Simulation summary

Ti3Ga (space group Pm-3m), (111) surface, 11.5 Å film
functional: HISS
work function Φ: 4.31 eV

Ni8ScP2(0 0 1) (space group C2/m), thickness t = 20.2 Å
functional: vdW-DF3-opt1
remark: doubtful: it includes the strain energy of another functional's geometry
surface formation energy: 2.20 J/m^2

CsCo2S2 (space group I4/mmm), (100) surface, 7.4 Å film
functional: r2SCAN
remark: doubtful: it includes the strain energy of another functional's geometry
surface formation energy: 0.57 J/m^2

HfBi2SrO6 (space group R3), arsenic-for-bismuth substitution (site 2 of 2), 1 in every 6 substituted
functional: RS-DDH
calculated largest spacing between adjacent energy levels near the Fermi level: 4.003 eV
calculated energy of the lowest unoccupied state relative to the highest occupied state: 4.003 eV

ordered Cd0.6Hg0.4Se (space group Cm), tellurium-for-selenium substitution (site 3 of 5), 1 in every 15 substituted
functional: r2SCAN
length of lattice vector a: 14.48 Å
unit-cell parameter b: 4.375 Å
c-axis lattice parameter: 10.70 Å
average nearest-neighbor distance at the 4-coordinate dopant site: 2.807 Å
change in average atomic volume: 1.330 %

InGa5AlSb7 (space group Cm), neutral Ga vacancy (site 3 of 5), 42-atom cell
functional: PBEsol
avg. 1NN radial relaxation around the defect (+ outward, − inward): -0.345 Å
largest displacement of a host atom: 0.400 Å

Ga2Ag2Mg2Ba(10-11) (space group R-3m), thickness t = 7.8 Å
functional: PET-MAD-S 1.6 (machine-learned potential)
surface formation energy: 1.03 J/m^2

BiSnCuSe3(0 0 1) (space group P2_1/m), thickness t = 8.8 Å
functional: HSE06
calculated Eg (direct): 1.538 eV

Sn5Te6(1 1 0) (space group C2/m), thickness t = 6.2 Å
functional: PBEsol
calculated VBM–CBM gap: 0.00 eV

UNa2S3(0 1 0) (space group C2/m), thickness t = 17.8 Å
functional: PBEsol
surface formation energy: 1.10 J/m^2

InAg8(0 0 1) (space group I4/mmm), thickness t = 4.1 Å
functional: r2SCAN+SOC
remark: doubtful: the k-mesh, or the interpolation on it, may be too coarse
work function Φ: 4.31 eV

Hf2TiN3 (space group P21/m), O substituting for N (next to 5 Hf and 1 Ti), 1 in 12
functional: PBEsol
substitutional energy: -1.07 eV

FeLiSiO4 (space group Pc), zinc-for-lithium substitution, 1 in every 4 substituted
functional: PBEsol
total magnetization of the cell: 19 μ_B
largest local spin magnetic moment μ_spin: 3.627 μ_B

BiSc2Se (space group R-3m)
functional: vdW-DF3-opt1
calculated VBM–CBM gap: 0.00 eV

NbAlSc2O7 (space group Cm), neutral vacancy on the oxygen sublattice (site 2 of 5), 33-site supercell, all Δμ = 0 relative to the elemental phases
functional: MACE-MPA-0 (machine-learned potential)
formation energy: 5.65 eV

V3B2 (space group P4/mbm), Li substituting for V (12-fold site), 1 in 18
functional: LDA
density of states within about 0.4 eV of the Fermi energy: 0.455 states/eV per atom